* RuCa4N4 in P-1: r2SCAN shifted to the HSE06 gap refractive index in the long-wavelength limit 3.22, electronic dielectric constant 10.4, 589 nm refractive index 2.70, birefringence in the long-wavelength limit 0.469, 589 nm birefringence 0.673, direct absorption edge (α = 1 μm⁻¹) 1.17 eV
* V4Mn2MgO12 in C2: r2SCAN+U ⟨q_Bader⟩(Mg) 1.77 e, ⟨q_Bader⟩(Mn) 1.63 e, ⟨q_Bader⟩(V) 2.21 e, ⟨q_Bader⟩(O) -1.15 e